Simulation summary

crystal, symmetry, system, functional, result
SnCd2Br6, C2/m, "2D sheet, 1L nanosheet", HISS+SOC, ionization energy 7.21 eV
LiC2HO2, P-1, "(010) face, 4.7 Å thick film", r2SCAN+rVV10, calculated Eg^dir 3.311 eV
Rh3MnSc2, Cmmm, "(100) face, 4.4 Å thick film", r²SCAN, density of electronic states g(E) within roughly 0.2 eV on either side of the Fermi level 0.492 states/eV per atom; spin polarisation near the Fermi level -8.43 %; maximum atom-resolved spin moment 4.264 Bohr magnetons
ZnCdMgTe3, Cm, -, PET-OMat-S (machine-learned potential), enthalpy of formation -0.60 eV per atom